Task: estimate the r²SCAN result for Ba4AgAu3 [Pmm2].
Answer: mean Bader charge (Ba) 1.18 e, mean Bader charge (Ag) -0.97 e and mean Bader charge (Au) -1.26 e

Task: estimate the r²SCAN result for tetragonal LaYScZn [P4mm, no. 99].
Answer: mean Bader charge (La) -0.15 e, mean Bader charge (Y) 0.94 e, mean Bader charge (Sc) 0.94 e and mean Bader charge (Zn) -1.73 e

Task: estimate the r²SCAN+rVV10 result for monoclinic LiTlCd2Br6 [C2/c, no. 15].
Answer: mean Bader charge (Li) 0.90 e, mean Bader charge (Tl) 0.70 e, mean Bader charge (Cd) 1.05 e and mean Bader charge (Br) -0.62 e

Task: estimate the r²SCAN result for tetragonal ordered Hg0.5Zn0.5O [I-42d, no. 122].
Answer: mean Bader charge (Hg) 0.93 e, mean Bader charge (Zn) 1.30 e and mean Bader charge (O) -1.11 e

Q: What does r²SCAN+U give for trigonal KTlPuBr6 [P-31c, no. 163]?
A: The mean Bader charge (K) is 0.86 e, the mean Bader charge (Tl) is 0.75 e, the mean Bader charge (Pu) is 2.11 e and the mean Bader charge (Br) is -0.62 e.

Task: estimate the r²SCAN result for tetragonal Mg3MoPt12 [P4/mmm, no. 123].
Answer: mean Bader charge (Mg) 1.66 e, mean Bader charge (Mo) 1.30 e and mean Bader charge (Pt) -0.52 e

Q: What does r²SCAN give for Tb2B2C3 [Cmmm]?
A: The mean Bader charge (Tb) is 1.53 e, the mean Bader charge (B) is 0.10 e and the mean Bader charge (C) is -1.08 e.

Task: estimate the r²SCAN result for tetragonal BaMnGe [P4/nmm, no. 129].
Answer: mean Bader charge (Ba) 1.13 e, mean Bader charge (Mn) 0.50 e and mean Bader charge (Ge) -1.62 e

Q: What does r²SCAN give for NiPtZn2 [Pmmn]?
A: The mean Bader charge (Ni) is 0.01 e, the mean Bader charge (Pt) is -0.99 e and the mean Bader charge (Zn) is 0.49 e.

Task: estimate the r²SCAN result for La6RuPt2 [P21/c].
Answer: mean Bader charge (La) 0.98 e, mean Bader charge (Ru) -1.77 e and mean Bader charge (Pt) -2.06 e

Q: What does r²SCAN+U give for triclinic MnFe5(PO4)6 [P1, no. 1]?
A: The mean Bader charge (Mn) is 1.97 e, the mean Bader charge (Fe) is 2.04 e, the mean Bader charge (P) is 3.90 e and the mean Bader charge (O) is -1.48 e.

Q: What does r²SCAN+rVV10 give for monoclinic C10H28ClN5O11S [C2, no. 5]?
A: The mean Bader charge (C) is 0.47 e, the mean Bader charge (H) is 0.29 e, the mean Bader charge (O) is -1.13 e, the mean Bader charge (N) is -0.74 e, the mean Bader charge (S) is 4.06 e and the mean Bader charge (Cl) is -0.77 e.

Q: What does r²SCAN give for rhombohedral Sc4Zn3Ge [R-3m, no. 166]?
A: The mean Bader charge (Sc) is 1.42 e, the mean Bader charge (Zn) is -1.25 e and the mean Bader charge (Ge) is -1.92 e.

Q: What does r²SCAN+rVV10 give for monoclinic RbAgZnCl4 [P21/m, no. 11]?
A: The mean Bader charge (Rb) is 0.88 e, the mean Bader charge (Ag) is 0.61 e, the mean Bader charge (Zn) is 1.15 e and the mean Bader charge (Cl) is -0.66 e.

Task: estimate the r²SCAN+rVV10 result for orthorhombic RbYAuTe3 [Cmcm, no. 63].
Answer: mean Bader charge (Rb) 0.79 e, mean Bader charge (Y) 1.84 e, mean Bader charge (Au) -0.41 e and mean Bader charge (Te) -0.74 e

Q: What does r²SCAN give for hexagonal Y3Ni11Ge4 [P63/mmc, no. 194]?
A: The mean Bader charge (Y) is 1.62 e, the mean Bader charge (Ni) is -0.32 e and the mean Bader charge (Ge) is -0.32 e.

Q: What does r²SCAN+U give for KAc2UO6 [Pnnm]?
A: The mean Bader charge (K) is 0.85 e, the mean Bader charge (Ac) is 2.27 e, the mean Bader charge (U) is 2.78 e and the mean Bader charge (O) is -1.36 e.

Task: estimate the r²SCAN+rVV10 result for orthorhombic KCeAuS3 [Cmcm, no. 63].
Answer: mean Bader charge (K) 0.83 e, mean Bader charge (Ce) 1.93 e, mean Bader charge (Au) -0.01 e and mean Bader charge (S) -0.92 e

Q: What does r²SCAN+rVV10 give for NaCd2GaTe4 [I-42m]?
A: The mean Bader charge (Na) is 0.83 e, the mean Bader charge (Cd) is 0.61 e, the mean Bader charge (Ga) is 0.75 e and the mean Bader charge (Te) is -0.70 e.

Q: What does r²SCAN+rVV10 give for TlSrPO4 [P21/m]?
A: The mean Bader charge (Tl) is 0.80 e, the mean Bader charge (Sr) is 1.66 e, the mean Bader charge (P) is 3.83 e and the mean Bader charge (O) is -1.57 e.

Q: What does r²SCAN+rVV10 give for orthorhombic Rb5TaTl2As4 [Pnma, no. 62]?
A: The mean Bader charge (Rb) is 0.75 e, the mean Bader charge (Ta) is 1.37 e, the mean Bader charge (Tl) is 0.00 e and the mean Bader charge (As) is -1.28 e.

Task: estimate the r²SCAN+rVV10 result for rhombohedral K4HgBi2 [R-3m, no. 166].
Answer: mean Bader charge (K) 0.75 e, mean Bader charge (Hg) -0.53 e and mean Bader charge (Bi) -1.24 e

Q: What does r²SCAN give for monoclinic Mg4Zn3Ga4 [P2/m, no. 10]?
A: The mean Bader charge (Mg) is 1.53 e, the mean Bader charge (Zn) is -0.78 e and the mean Bader charge (Ga) is -0.91 e.

Task: estimate the r²SCAN result for MoSi2-type Hf2Cu.
Answer: mean Bader charge (Cu) -1.22 e